First-principles data

At the r²SCAN level, a defect pair of a F-on-O substitution and an O vacancy in rutile germanium oxide (space group P42/mnm) (charge +1, atom: O with 3 Ge at 1.78 to 1.88 Å, 3.9 Å from the defect) shows an O Bader charge q (ground state) of -1.31 e and a change in O Bader charge relative to the perfect crystal of -0.02 e.
According to r²SCAN+rVV10, the band of the antisymmetric deformation of CH3 bonded to N (the higher in wavenumber of 2 such; one mode per cell) at the reacting site after the step Si-H* + Hf(NEtMe)4 → Si-NEtMe* + HfH(NEtMe)3 on Si(100)-(2×1), with one H on each dimer atom (1.2 nm² cell) (remark: not checked against measurements; this method's intensities are noisy on Si and Ge, and weak ones by twofold or more; the product may have lower forms) has a per-cell infrared absorption intensity for light polarized normal to the surface of 0.2 km/mol.
At the HSE level, interstitial Na in 4H-silicon carbide (space group P63mc) (4H host, defect charge +1) (remark: from a small supercell, whose images affect the defect strongly) shows a Na–C distance to the 3 nearest C neighbors of 2.07 Å, a force constant k of the Na–C stretch (3 nearest C atoms) of 8.4 eV/Å², a Na–Si distance to the 3 nearest Si neighbors of 2.17 Å, a force constant k of the Na–Si stretch (3 nearest Si atoms) of 10.5 eV/Å², a d(Na–C) for the 4th–6th nearest C atoms of 2.36 Å and a Na–C stretching force constant for the 4th to 6th nearest C atoms of 2.0 eV/Å².
At the r²SCAN on HSE06 geometries level, an Al-on-Hf substitution in ferroelectric orthorhombic hafnium dioxide (charge 0, spin 1/2, about C1 symmetry, nucleus: Hf with 7 O at 2.04 to 2.27 Å, 3.69 Å from the atom with the most spin) (remark: a lower, rearranged state exists; the electron may be partly the host's own) shows an atomic spin population (Voronoi partitioning) of -0.001 electrons.